Q: What does PBEsol give for LiBF4 in Cmcm?
A: The lowest optical phonon at the zone centre (negative if imaginary) is 27.21 cm⁻¹, the mean electronic relative permittivity is 1.826 and the long-wavelength refractive index (mean over directions) is 1.351.

Task: estimate the PBE result for Ba₂ZrTiO₆ in #225 (at 7.5 GPa).
Answer: lowest optical phonon at the zone centre (negative if imaginary) 110.6 cm⁻¹, mean electronic relative permittivity 5.602, long-wavelength refractive index (mean over directions) 2.367 and birefringence (extraordinary less ordinary index) 0.000

Experimentally, unstrained KNbO3 (Amm2) has an electronic permittivity of 4.5 (single crystal, at 1060 nm, square of refractive index at 1.06 um) and a refractive index of 2.3. Experimentally, unstrained KNbO3 (orthorhombic, Amm2) has a size of the birefringence of 0.1789 (single crystal, at 532 nm).
Q: What does PBE give for tetragonal potassium niobium oxide (-2.4% biaxial strain in the (001) plane, other dimensions held)?
A: The lowest optical phonon at the zone centre (negative if imaginary) is 123.0 cm⁻¹, the mean electronic relative permittivity is 5.293, the long-wavelength refractive index (mean over directions) is 2.301 and the birefringence (extraordinary less ordinary index) is -0.291.

Q: What does PBEsol give for MgSnN2 in P3m1?
A: The lowest optical phonon at the zone centre (negative if imaginary) is 126.5 cm⁻¹.

Task: estimate the r2SCAN+rVV10 result for InGaSeTe in #187.
Answer: lowest optical phonon at the zone centre (negative if imaginary) 24.21 cm⁻¹

In experiments on unstrained K3NaCr2O8 (P-3m1), the refractive index is 1.736 (at 589 nm, greatest principal value).
Q: What does PBE give for K3NaCr2O8 in P-3m1 (-1% uniaxial strain along [0001])?
A: The lowest optical phonon at the zone centre (negative if imaginary) is 30.38 cm⁻¹, the mean electronic relative permittivity is 2.733, the long-wavelength refractive index (mean over directions) is 1.653 and the birefringence (extraordinary less ordinary index) is 0.014.

Experimentally, LiOH (P4/nmm) has a refractive index of 1.464.
Task: estimate the PBE+D3(BJ) result for lithium hydroxide in #129.
Answer: lowest optical phonon at the zone centre (negative if imaginary) 289.0 cm⁻¹, mean electronic relative permittivity 2.372, long-wavelength refractive index (mean over directions) 1.540 and birefringence (extraordinary less ordinary index) -0.040

Task: estimate the PET-OMat-S (machine-learned potential) result for Sc2GaN3 in Immm (on the lattice of Sc2AlN3).
Answer: lowest optical phonon at the zone centre (negative if imaginary) 105.7 cm⁻¹

Q: What does SevenNet-0 (machine-learned potential) give for YMnAs2 in P4/nmm?
A: The lowest optical phonon at the zone centre (negative if imaginary) is 13.48 cm⁻¹.

Q: What does MACE-MPA-0 (machine-learned potential) give for ordered Zn₀.₂₅Cd₀.₇₅Te in #215 (-2.4% uniaxial strain along [110])?
A: The lowest optical phonon at the zone centre (negative if imaginary) is 31.30 cm⁻¹.

Q: What does PBEsol give for zinc-blende CdS in F-43m (-1% biaxial strain in the (110) plane)?
A: The lowest optical phonon at the zone centre (negative if imaginary) is 237.2 cm⁻¹.

Q: What does SevenNet-0 (machine-learned potential) give for Pb₂HfZrO₆ in #123?
A: The lowest optical phonon at the zone centre (negative if imaginary) is -128.0 cm⁻¹.

Q: What does LDA give for TlGaPAs in #25?
A: The lowest optical phonon at the zone centre (negative if imaginary) is 50.10 cm⁻¹.

Task: estimate the MACE-MPA-0 (machine-learned potential) result for HgZnSTe in #156.
Answer: lowest optical phonon at the zone centre (negative if imaginary) 30.74 cm⁻¹

Task: estimate the PBE result for AlAu in #166.
Answer: lowest optical phonon at the zone centre (negative if imaginary) 141.8 cm⁻¹

Q: What does PET-OMat-S (machine-learned potential) give for TiVMnRu in #99?
A: The lowest optical phonon at the zone centre (negative if imaginary) is 152.4 cm⁻¹.